Computed values

r2SCAN+rVV10 run on Sb1 Se1 Y2 [Pmmn, orthorhombic] finished: N_4d(EF) of Y in states/(eV·Y atom) = 0.54, N_5s(EF) of Sb in states/(eV·Sb atom) = 0.004, N_5p(EF) of Sb in states/(eV·Sb atom) = 0.095, N_4p(EF) of Se in states/(eV·Se atom) = 0.054
r2SCAN meta-GGA run on Al1 Au2 Y1 [P6_3/mmc, hexagonal] finished: N_4d(EF) of Y in states/(eV·Y atom) = 0.75, N_5d(EF) of Au in states/(eV·Au atom) = 0.13, N_3p(EF) of Al in states/(eV·Al atom) = 0.59
r2SCAN meta-GGA run on Sc2NiAl3 [P63/mmc] finished: N_3d(EF) of Sc in states/(eV·Sc atom) = 1.14, N_3d(EF) of Ni in states/(eV·Ni atom) = 0.66, N_3p(EF) of Al in states/(eV·Al atom) = 0.22
r2SCAN meta-GGA run on SrCaPtZn [Amm2] finished: N_4d(EF) of Sr in states/(eV·Sr atom) = 0.66, N_3d(EF) of Ca in states/(eV·Ca atom) = 0.43, N_5d(EF) of Pt in states/(eV·Pt atom) = 0.13, N_3d(EF) of Zn in states/(eV·Zn atom) = 0.008